formula  symmetry  case  theory  adsorption energy of F by HSE06+D4 [eV]
MgO(100) surface  -  -  the study of adsorption in HSE06+D4 (starting from r2SCAN's structures)  1.96
Ba3Sr4O7  Immm  (107) surface  the study of adsorption in HSE06+D4 (starting from r2SCAN's structures)  0.61